Simulation summary

## AuBiTe2 (gold bismuth telluride) (R-3m), on the lattice of InBiTe2
HSE06 results
calculated VBM–CBM gap: 0.00 eV

## B19 WIr, +1.6% biaxial strain in the (001) plane
LDA results
lowest ω_opt(Γ) (< 0 if imaginary): 86.74 cm⁻¹

## Mg2CdZnO4 (magnesium cadmium zinc oxide) (R3m)
r2SCAN results
remark: without LO-TO splitting
highest phonon wavenumber at q = 0 (without LO–TO splitting): 610 cm⁻¹

## ZrWS3Se (P3m1)
optB88-vdW results
heat of formation: -1.12 eV per atom

## MgCd3S4 (R3m)
PBEsol results
remark: without LO-TO splitting
highest phonon wavenumber at q = 0 (without LO–TO splitting): 360 cm⁻¹

## Sc6Co3InGa2 (Cmmm)
PBEsol results
mean density of states in a window of roughly ±0.4 eV centred on EF: 0.555 states/eV per atom
spin polarization near the Fermi level: 6.25 %
GH: 50.04 GPa
Young's modulus (Voigt–Reuss–Hill average): 128.3 GPa
maximum zone-centre phonon frequency ω_max of the modelled cell: 278.0 cm⁻¹
largest local spin magnetic moment μ_spin: 0.798 μ_B

## Mo3Sn intermetallic (Pm-3n), on the lattice of Mo3Al
PBEsol results
resistivity ρ at 300 K: 12.5 μΩ·cm

## Sc4Si3 (I-43d)
PBEsol results
atomic volume: 19.0 Å^3/atom

## Na2BeGeSeS3 (P1)
r2SCAN results
mass density: 2.918 g/cm3
nearest-neighbor distance averaged over all atoms: 2.307 Å
cell parameter along the b axis: 6.147 Å
lattice constant c: 6.278 Å
avg. distance from Se to its 2 NNs: 2.313 Å
avg. distance from S to its 2 NNs: 2.168 Å

## NiAu2Zn intermetallic (P4mm)
PET-OMat-S (machine-learned potential) results
bulk modulus B: 135 GPa

## LaScNi2Al4 intermetallic (Amm2)
MACE-MPA-0 (machine-learned potential) results
bulk modulus B: 76 GPa

## Ba2TiSnO6 (Fm-3m)
PET-MAD-S 1.6+D3(BJ) (machine-learned potential) results
lowest ω_opt(Γ) (< 0 if imaginary): 133.3 cm⁻¹
κl,avg (300 K): 9.124 W/mK
κl,avg (300 K, no isotope scattering): 9.214 W/mK

## Hg5Zn2Se7 (mercury zinc selenide) (I-4m2)
r2SCAN results
heat of formation: -0.41 eV per atom

## CuSiAsS (R3m)
TASK results
calculated VBM–CBM gap: 0.73 eV

## Zn4SSe3 (I-42m), +1% uniaxial strain along [001]
Stillinger-Weber (force field) results
atomic volume: 22.2 Å^3/atom

## Zn2Ge2PAs3 (C2)
mBJ results
remark: doubtful
electron band mass: 0.11 m_0

## TiNb2Pt intermetallic (P42/mmc)
PET-OMat-S (machine-learned potential) results
remark: without LO-TO splitting
highest phonon wavenumber at q = 0 (without LO–TO splitting): 306 cm⁻¹

## YScGe2O7 (C2), -0.8% biaxial strain in the (001) plane
PBEsol results
strain energy per atom: 0.989 meV per atom
average in-plane stress (tensile positive): -1.530 GPa

## ZnCrF6 (R-3)
PBEsol results
mass density: 3.951 g/cm3
nearest-neighbor distance averaged over all atoms: 1.850 Å
lattice constant c: 13.29 Å
Zn-site bond length averaged over the 6 nearest neighbours: 2.016 Å

## BaLaZn2In2 intermetallic (P-3m1)
PBEsol results
mean density of states in a window of roughly ±0.4 eV centred on EF: 0.516 states/eV per atom
GH: 28.41 GPa
Young's modulus (Voigt–Reuss–Hill average): 70.09 GPa
maximum zone-centre phonon frequency ω_max of the modelled cell: 164.7 cm⁻¹
Poisson's ratio (Voigt–Reuss–Hill average): 0.234
vL (polycrystal): 3.573 km/s

## Mg3Ti2 intermetallic (R-3m)
SevenNet-l3i5 (machine-learned potential) results
bulk modulus B: 55 GPa

## CoPdAg2In intermetallic (P3m1)
r2SCAN results
atomic volume: 18.2 Å^3/atom

## Ti2RuZn (P4/mmm)
PBEsol results
heat of formation: -0.47 eV per atom

## AsSI (C2/m)
rVV10 results
lowest ω_opt(Γ) (< 0 if imaginary): -61.52 cm⁻¹